Q: What does r2SCAN meta-GGA give for Zr2CN (P4/mmm)?
A: The magnetic moment per atom is 0.0 μB/atom.